Computed values

Compound	System	Functional	Remark	Number of contacts from film Sc to electrode Ir, normalized by interface area [per nm²]	d_min(Sc_film–Ir_electrode) [Å]	Mean contact distance d(Sc_film–Ir_electrode) [Å]
a shorted capacitor of wurtzite Ga0.67Sc0.33N (0001) between Ir-ended IrAl(001) electrodes	8 cation planes thick, ordered alloy with zigzag chains of the rarer cation, CsCl-type IrAl strained to fit the film, abrupt single-domain model, at the interface that the polarization points away from	r²SCAN+rVV10	not checked against measurements	11.7	2.74	3.19